Simulation summary

crystal; space group; system; method; result
Ag2HgSnTe4; Amm2; -; PBEsol+D3(BJ); electronic density of states near the Fermi level (within about 0.4 eV) 0.357 states/eV per atom
Zn2Ga2N2SO; Pm; -; MS1; formation energy -0.61 eV atom⁻¹
Ba₆SiGeO₂; I4̄2m, no. 121; -3% [110] uniaxial strain; HSE06 hybrid DFT; calculated lowest direct bandgap 0.228 eV
ScCo2C; P6222; -1.2% uniaxial strain along [1-100]; SevenNet-0 (machine-learned potential); "strain energy per atom 0.430 meV/atom; uniaxial tensile stress (negative in compression) -1.004 GPa"
SnGe₄Si₇; P3m1, no. 156; biaxially strained by +1.5% in the (0001) plane; DFT (PBEsol); "strain energy per atom 5.345 meV/atom; average in-plane stress (tensile positive) 2.505 GPa"
Ru₆Co₄CuNi; P3m1, no. 156; -; r2SCAN meta-GGA; V/N 12.4 Å3/atom
CoCuSn; I4mm, no. 107; 8 GPa; HSE06 hybrid DFT; calculated band gap 0.00 eV
LiCd₂GaTe₄; I4̄, no. 82; -; DFT (PBEsol); B0 35 GPa